Formula & Space group & System & Functional & Remark & Residual resistivity increase per at.% of defects, dilute limit [μΩ cm per at.%] \\
\hline
cubic CoSi2 & Fm-3m & one excess C atom, on a Co site, having kicked out the Co atom & r2SCAN + defect scattering theory & not checked against measurements; less reliable, as a host atom has left its site; another form may be the real one; probably only metastable against splitting into two defects & 20.6 \\
cubic LaAl2 & Fd-3m & O–vacancy defect pair (O_i–V_La) & PBEsol + defect scattering theory & not checked against measurements & 43.1 \\